Computed values

At the r2SCAN level, the (001) surface of HfZr2TiSi6Se2 in P4mm (remark: on the Si side of (001), next to Hf and Si) shows an Ea(H2(g) dissociative adsorption, r2SCAN) of 0.64 eV and a r2SCAN saddle-point energy for H2 dissociation of 0.64 eV. According to RPBE, the (0001) facet of Pd4Ni5Zr3 in P-3m1 (slab: large) has an OH adsorption energy using the revised PBE functional of Hammer, Hansen and Nørskov of -0.71 eV.